* cubic Fe2Co6H (space group Fm-3m), compare: mixture: BEEF-vdW E_f (BEEF-vdW) 0.039 eV per atom, standard deviation σ_BEEF of the formation energy E_f 0.015 eV per atom, spread in the energy relative to the mixture of competing phases 10 meV atom⁻¹, fraction of the ensemble in which it is lower in energy than the mixture of competing phases 0.00 %